Crystal & System & Method & Remark & Nuclear quadrupole coupling constant C_Q of ¹⁷O [MHz] & Asymmetry parameter of the nuclear quadrupole interaction \\
\hline
indium gallium oxide (amorphous, 3 In per 1 Ga) & O atom (bonded to 3 Ga; 3.58 Å from the defect) at interstitial H (charge -1; as a hydroxyl; nearest metals In at 2.7 Å, In at 2.7 Å, In at 2.7 Å, Ga at 2.8 Å and In at 3.2 Å) & DFT (r2SCAN) & such values missed their lab check; a learned potential made the glass; metals trap two of the electrons, and in HSE06 such forms are almost never as stable as charge +1; includes a lasting rearrangement of the glass & 6.89 & 0.17 \\